Calculated properties

the Cu(P(CH3)3)(acac) + HCHO thermal ALD process for Cu on Cu(111) (doses: 10 Pa for 2 s then 100 Pa for 10 s, with 5 s purges, acac: acetylacetonate) was studied in a mean-field microkinetic model on r²SCAN+rVV10//rev-vdW-DF2 (worse than guessing on published processes) (remark: this model missed its lab check; the model has no sink for the precursor's carbon, so any that stays limits growth; self-limited growth, with solid C favoured; growth that counts as self-limited may still rise with the dose; the cycles swing, perhaps falsely, and their mean is taken), where its net Cu GPC at 400 °C equals 13 atoms/nm².